Within r²SCAN, Li3Cu2F7 (Cmc21, no. 36) is found to have an atomic volume of 10.1 Å³ per atom.
Cs3EuSb2O6 (P-3m1) was studied in r²SCAN, where its mean Bader basin volume V_Bader of Cs equals 34.4 Å³, its mean Bader basin volume V_Bader of Eu equals 15.7 Å³, its mean Bader basin volume V_Bader of Sb equals 28.2 Å³ and its mean Bader basin volume V_Bader of O equals 16.4 Å³.
Within r²SCAN, Co2NiGa8 (Cmmm, no. 65) is found to have a n(Co 3d) per atom summed over filled states of 8.0, a normalized first moment of the occupied Co 3d projected density of states about EF of -1.95 eV, a n(Ni 3d) per atom summed over filled states of 8.8, a normalized first moment of the occupied Ni 3d projected density of states about EF of -2.75 eV, a n(Ga 4s) per atom summed over filled states of 1.1 and a normalized first moment of the occupied Ga 4s projected density of states about EF of -6.81 eV.
Within r²SCAN, ZnTiSb2O6 (Pm) is found to have an electron density-of-states effective mass of 5.2 m₀, a Nc at 300 K of 3e+20 cm⁻³, an energy offset of the second conduction band from the first of 0.34 eV, a mh* of 2.7 m₀, a valence band DOS mass of 5.8 m₀ and a Nv at 300 K of 3.5e+20 cm⁻³.